compound  space group  system  functional  remark  result
YAl3N4  Cm  Ba on Y's site, an ordered alloy, with the pure elements as reservoirs  HSE06  a hybrid suits this metal reservoir poorly; not checked against measurements  formation energy with Fermi level in mid gap 5.69 eV; most stable charge with Fermi level in mid gap -1 e; formation energy with Fermi level at valence band top (charge +1) 5.25 eV; formation energy with Fermi level at valence band top (charge 0) 6.18 eV; formation energy with Fermi level at valence band top (charge -1) 7.55 eV
ordered Hf0.5Zr0.5O2  P21  interstitial Pt (Pt_i), chemically ordered alloy, elemental reservoirs (Δμi = 0 for all species)  HSE06  a lower state may be missing; a hybrid suits this metal reservoir poorly; not checked against measurements  formation energy with Fermi level in mid gap 5.98 eV; most stable charge with Fermi level in mid gap 2 e; formation energy with Fermi level at valence band top (charge +4) -3.15 eV; formation energy with Fermi level at valence band top (charge +2) 0.24 eV; formation energy with Fermi level at valence band top (charge 0) 6.46 eV
ordered Ga0.5Al0.5Sb  P-4m2  Sn-for-Sb substitution (Sn_Sb), chemically ordered alloy, elemental reservoirs (Δμi = 0 for all species)  HSE06  not checked against measurements  formation energy with Fermi level in mid gap 0.92 eV; most stable charge with Fermi level in mid gap -1 e; formation energy with Fermi level at valence band top (charge 0) 1.36 eV; formation energy with Fermi level at valence band top (charge -1) 1.46 eV
monoclinic As2Se3  P21/c  Te on Se's site, on the 4e site with 2 As neighbours at a mean 2.45 Å, with the pure elements as reservoirs  HSE06  not checked against measurements  formation energy with Fermi level in mid gap 0.26 eV; most stable charge with Fermi level in mid gap 0.00 e; formation energy with Fermi level at valence band top (charge 0) 0.26 eV
MgZn7Se8  F-43m  Cr on Mg's site, an ordered alloy, with the pure elements as reservoirs  r2SCAN with HSE06 band edges  not checked against measurements  formation energy with Fermi level in mid gap 2.25 eV; most stable charge with Fermi level in mid gap 0.00 e
galena (lead sulfide)  Fm-3m  Ba-for-Pb substitution (Ba_Pb), Δμi = 0 for all elements, relative to the elemental phases  r2SCAN+rVV10 with HSE06 band edges  not checked against measurements  formation energy with Fermi level in mid gap -3.42 eV; most stable charge with Fermi level in mid gap 0.00 e
2H-MoTe2  P63/mmc  Cu on Mo's site, with the pure elements as reservoirs  r2SCAN+rVV10 with HSE06 band edges  not checked against measurements  formation energy with Fermi level in mid gap 3.36 eV; most stable charge with Fermi level in mid gap 0.00 e
BiSbTe3  P2/m  Ir on Bi's site, an ordered alloy, with the pure elements as reservoirs  rev-vdW-DF2 with HSE06 band edges  an unsure finite-size correction; not checked against measurements  formation energy with Fermi level in mid gap 0.81 eV; most stable charge with Fermi level in mid gap 0.00 e
zinc-blende gallium antimonide  -  Au-for-Ga substitution (Au_Ga), Δμi = 0 for all elements, relative to the elemental phases  HSE06  an unsure finite-size correction; not checked against measurements  formation energy with Fermi level in mid gap 1.19 eV; most stable charge with Fermi level in mid gap -1 e; formation energy with Fermi level at valence band top (charge 0) 1.38 eV; formation energy with Fermi level at valence band top (charge -1) 1.63 eV; formation energy with Fermi level at valence band top (charge -2) 2.14 eV
cubic cadmium telluride  -  interstitial Au (Au_i), Δμi = 0 for all elements, relative to the elemental phases  rev-vdW-DF2 with HSE06 band edges  a lower state may be missing; not checked against measurements  formation energy with Fermi level in mid gap 1.08 eV; most stable charge with Fermi level in mid gap 1 e
ordered In0.25Al0.75P  P-43m  interstitial Cu (Cu_i), chemically ordered alloy, elemental reservoirs (Δμi = 0 for all species)  rev-vdW-DF2 with HSE06 band edges  a lower state may be missing; not checked against measurements  formation energy with Fermi level in mid gap 1.10 eV; most stable charge with Fermi level in mid gap 1 e
ordered Mg0.5Zn0.5O  Pmc21  interstitial Mo (Mo_i), chemically ordered alloy, elemental reservoirs (Δμi = 0 for all species)  r2SCAN with HSE06 band edges  a lower state may be missing; an unsure finite-size correction; not checked against measurements  formation energy with Fermi level in mid gap 3.65 eV; most stable charge with Fermi level in mid gap 2 e
ordered Mg0.5Zn0.5Se  P-4m2  C-for-Zn substitution (C_Zn), chemically ordered alloy, elemental reservoirs (Δμi = 0 for all species)  HSE06  not checked against measurements  formation energy with Fermi level in mid gap 6.84 eV; most stable charge with Fermi level in mid gap 1 e; formation energy with Fermi level at valence band top (charge +2) 4.22 eV; formation energy with Fermi level at valence band top (charge +1) 5.37 eV; formation energy with Fermi level at valence band top (charge 0) 7.13 eV; formation energy with Fermi level at valence band top (charge -1) 9.25 eV
cubic SrTiO3  Pm-3m  Li on Ti's site, with the pure elements as reservoirs  HSE06  a hybrid suits this metal reservoir poorly; not checked against measurements  formation energy with Fermi level in mid gap 6.97 eV; most stable charge with Fermi level in mid gap -3 e; formation energy with Fermi level at valence band top (charge -3) 11.96 eV
c-boron nitride  -  interstitial Ag (Ag_i), Δμi = 0 for all elements, relative to the elemental phases  HSE06  a lower state may be missing; not converged with the cell's size; the guest may have taken a host atom's site; not checked against measurements  formation energy with Fermi level in mid gap 19.72 eV; most stable charge with Fermi level in mid gap 1 e; formation energy with Fermi level at valence band top (charge +1) 16.82 eV; formation energy with Fermi level at valence band top (charge -1) 22.68 eV; formation energy with Fermi level at valence band top (charge -3) 34.02 eV
2H-molybdenum diselenide  -  Be-for-Mo substitution (Be_Mo), Δμi = 0 for all elements, relative to the elemental phases  HSE06  a hybrid suits this metal reservoir poorly; not checked against measurements  formation energy with Fermi level in mid gap 3.99 eV; most stable charge with Fermi level in mid gap -1 e; formation energy with Fermi level at valence band top (charge 0) 4.45 eV; formation energy with Fermi level at valence band top (charge -1) 4.70 eV; formation energy with Fermi level at valence band top (charge -2) 5.74 eV